Calculated properties

compound & symmetry & functional & net magnetic moment μ [μB per atom] \\
\hline
K₂Np₂O₇Tl & Cc, no. 9 & DFT-r2SCAN & 0.00 \\
RbY6C2Br12 & P-1 & r2SCAN+rVV10 & 0.00 \\
Rb3Ag2CuCl8 & C2/m & r2SCAN+rVV10 & 0.00 \\
Br₆Cs₂Cu₂Rb & P1̄, no. 2 & r2SCAN+U+rVV10 & 0.00 \\
Cl₆KOsTl & C2, no. 5 & r2SCAN+rVV10 & 0.00 \\
Br₂I₂K₂Ni & Fmmm, no. 69 & r2SCAN+U+rVV10 & 0.00 \\
Co(CO3)(O2) & P1 & r2SCAN+U+rVV10 & 0.14 \\
BiF₆Mg & R3̄, no. 148 & DFT-r2SCAN & 0.00 \\